[hybrid DFT (HSE06)] tetragonal Hf2Nb2CN3 (P4/mmm, tetragonal), substitutional Mo impurity at the Hf site (next to 6 N), on 1 of 8 sublattice sites: density of states within about 0.4 eV of the Fermi level = 0.279 states/eV per atom
[DFT-PBEsol] tetragonal ZrNbCN (P4mm, tetragonal): density of states within about 0.4 eV of the Fermi level = 0.344 states/eV per atom
[DFT (r2SCAN)] monoclinic VIr2Te3Se3 (Cm, monoclinic): density of states within about 0.4 eV of the Fermi level = 0.416 states/eV per atom, spin polarisation near the Fermi level = 16.20 %, largest spin moment on one atom = 1.958 μB
[hybrid DFT (HSE06)] cubic Co2FeSi (Fm-3m, cubic), substitutional Ge impurity at the Fe site, on 1 of 8 sublattice sites: density of states within about 0.4 eV of the Fermi level = 0.114 states/eV per atom, spin polarisation near the Fermi level = 99.64 %, net spin moment of the cell = 44 μB, largest spin moment on one atom = 3.319 μB